| crystal | space group | theory | remark | energy of mixing from ScPtNiZn and ScPtNiIn in the I-4m2 structure [meV/atom] |
|---|---|---|---|---|
| Sc2Pt2Ni2ZnIn | P-4m2 | MACE-MPA-0 (machine-learned potential) | doubtful: the cell and its end members may not have kept one structure | 11.96 |